formula; symmetry; system; theory; remark; result
Zr2PtGe(010) surface; P21/m; slab thickness = 3.9 Å; r²SCAN; -; "mean NN distance 2.638 angstrom; film thickness (nucleus to nucleus) 2.404 angstrom; shortest interatomic distance 2.595 angstrom"
Nb2Ti3C5(100) surface; C2/m; slab thickness = 8.9 Å; r²SCAN; -; "mean NN distance 2.069 angstrom; film thickness (nucleus to nucleus) 7.690 angstrom; shortest interatomic distance 1.995 angstrom"
Hf2ZrCo3; P4/mmm; (110) surface, 6.6 Å film; PBEsol; -; "mean NN distance 2.612 angstrom; film thickness (nucleus to nucleus) 4.568 angstrom; shortest interatomic distance 2.511 angstrom"
Cs2MoOF5; -; (100) film, about 10 Å thick ({110} on the underlying cubic axes), with Cl for the outermost F; PBEsol; -; "mean NN distance 2.224 angstrom; z_max − z_min of the atomic positions 10.14 angstrom; nearest-neighbour distance from a substitution site to the rest of the slab 2.334 angstrom"
Co7Ge3; C2/m; (100) surface, 12.0 Å film; PBEsol; -; "mean NN distance 2.350 angstrom; film thickness (nucleus to nucleus) 10.84 angstrom; shortest interatomic distance 2.308 angstrom"
La2TaN3O(100) surface; Immm; slab thickness = 4.0 Å; HSE06; -; "mean NN distance 2.094 angstrom; film thickness (nucleus to nucleus) 3.285 angstrom; shortest interatomic distance 1.882 angstrom"
K2CdSnS4; C2; (100) surface, 10.6 Å film; HSE06; -; "mean NN distance 2.605 angstrom; film thickness (nucleus to nucleus) 9.701 angstrom; shortest interatomic distance 2.318 angstrom"
KFeAs; P4/nmm; (100) surface, 5.8 Å film; PBEsol; -; "mean NN distance 2.621 angstrom; film thickness (nucleus to nucleus) 5.322 angstrom; shortest interatomic distance 2.300 angstrom"
CaYPt2; -; (110) film, roughly 10 angstroms thick, using the ordered phase's crystallographic axes, outermost calcium atoms replaced by scandium; PBEsol; -; "mean NN distance 2.759 angstrom; z_max − z_min of the atomic positions 8.254 angstrom; nearest-neighbour distance from a substitution site to the rest of the slab 2.584 angstrom"
YbCdSn(10-10) surface; P-62m; slab thickness = 6.5 Å; r²SCAN; -; "mean NN distance 3.002 angstrom; film thickness (nucleus to nucleus) 5.296 angstrom; shortest interatomic distance 2.888 angstrom"
NbN (niobium nitride); I41md; (110) facet, slab thickness = 5.1 Å; r²SCAN; -; "mean NN distance 2.115 angstrom; film thickness (nucleus to nucleus) 4.017 angstrom; shortest interatomic distance 2.091 angstrom"
BaVNiP2(100) surface; I-4m2; slab thickness = 7.7 Å; PBEsol; -; "mean NN distance 2.437 angstrom; film thickness (nucleus to nucleus) 6.316 angstrom; shortest interatomic distance 2.180 angstrom"
Y4PtIn3; -; (110) film, roughly 10 angstroms thick, using the ordered phase's crystallographic axes, outermost yttrium atoms replaced by scandium; PBEsol; -; "mean NN distance 2.963 angstrom; z_max − z_min of the atomic positions 7.382 angstrom; nearest-neighbour distance from a substitution site to the rest of the slab 2.658 angstrom"
HfZr4Se10; C2/m; sheet, 1L; HSE06+D3; -; "mean NN distance 2.678 angstrom; z_max − z_min of the atomic positions 3.145 angstrom; unit-cell parameter a 3.778 angstrom; lattice parameter b 32.67 angstrom"
MoMn2Al(110) surface; P4/mmm; slab thickness = 4.2 Å; PBEsol; doubtful; "mean NN distance 2.451 angstrom; film thickness (nucleus to nucleus) 2.752 angstrom; shortest interatomic distance 2.401 angstrom"
AuCu2(110) surface; I4/mmm; slab thickness = 10.8 Å; r²SCAN; -; "mean NN distance 2.530 angstrom; film thickness (nucleus to nucleus) 8.763 angstrom; shortest interatomic distance 2.466 angstrom"